compound  space group  case  theory  remark  result
Cr2OSBr2  No. 59  under 1.5 GPa  r²SCAN+rVV10  -  longest Cr–neighbour distance in the first coordination sphere 2.487 Å; (V − V0)/V0 -4.502 %
CrFeH  No. 51  +1.5% isotropic strain within the (100) plane  r2SCAN  -  longest Cr–neighbour distance in the first coordination sphere 1.872 Å; out-of-plane strain ε⊥ for the (100) orientation -0.879 %
CrMnAs2  No. 31  -  PBEsol  -  longest Cr–neighbour distance in the first coordination sphere 2.874 Å
Ta3Cr5  No. 65  uniaxial strain ε = -1.5% along [010]  r2SCAN  -  longest Cr–neighbour distance in the first coordination sphere 3.125 Å; mean ε_trans 0.584 %
Cr3Fe5  No. 65  -1% isotropic strain within the (001) plane  PBEsol  doubtful  longest Cr–neighbour distance in the first coordination sphere 2.479 Å; out-of-plane strain ε⊥ for the (001) orientation 1.201 %
CrSb2  No. 34  -  PBEsol  -  longest Cr–neighbour distance in the first coordination sphere 2.690 Å
WCrNi  No. 74  -2% isotropic strain within the (010) plane  r2SCAN  -  longest Cr–neighbour distance in the first coordination sphere 2.352 Å; out-of-plane strain ε⊥ for the (010) orientation 2.199 %
Ca2CrP3  No. 2  -1% isotropic strain within the (001) plane  r2SCAN  -  longest Cr–neighbour distance in the first coordination sphere 2.226 Å; out-of-plane strain ε⊥ for the (001) orientation 0.609 %
ZrCrSb  No. 62  uniaxial strain ε = +0.8% along [010]  r2SCAN  -  longest Cr–neighbour distance in the first coordination sphere 3.314 Å; mean ε_trans -0.284 %
Sc2Cr2CSi2  C2/m  at 4 GPa  r2SCAN  -  longest Cr–neighbour distance in the first coordination sphere 1.867 Å; (V − V0)/V0 -2.418 %
Cr3Se4  No. 2  +1.5% isotropic strain within the (001) plane  PBEsol  -  longest Cr–neighbour distance in the first coordination sphere 2.612 Å; out-of-plane strain ε⊥ for the (001) orientation -1.230 %
Cr2Co3Ir3  No. 69  uniaxial strain ε = +0.75% along [100]  PBEsol  doubtful  longest Cr–neighbour distance in the first coordination sphere 2.586 Å; mean ε_trans -0.195 %
CrTe2  No. 58  +1% isotropic strain within the (001) plane  PBEsol  not the ground state  longest Cr–neighbour distance in the first coordination sphere 2.645 Å; out-of-plane strain ε⊥ for the (001) orientation -0.870 %
α-MnMoO4-type CrVO4  -  under 3 GPa  r2SCAN  -  longest Cr–neighbour distance in the first coordination sphere 2.045 Å; (V − V0)/V0 -1.728 %
CrFeIr2  No. 47  -  PBEsol  -  longest Cr–neighbour distance in the first coordination sphere 2.656 Å
CrFCl2  No. 71  -  r²SCAN+rVV10  -  longest Cr–neighbour distance in the first coordination sphere 1.917 Å
Cr3C2  No. 63  uniaxial strain ε = -1.2% along [010]  r2SCAN  -  longest Cr–neighbour distance in the first coordination sphere 2.134 Å; mean ε_trans 0.342 %
C3H6CrN2O6  No. 11  -2.25% isotropic strain within the (001) plane  r²SCAN+rVV10  -  longest Cr–neighbour distance in the first coordination sphere 1.562 Å